Q: What does r2SCAN give for Al₂Hf₆PN (C2/m, no. 12)?
A: The average Hf-site bond length (first coordination sphere) is 2.344 Å.

Task: estimate the r2SCAN result for HfGeO4 (Cm).
Answer: average Hf-site bond length (first coordination sphere) 2.048 Å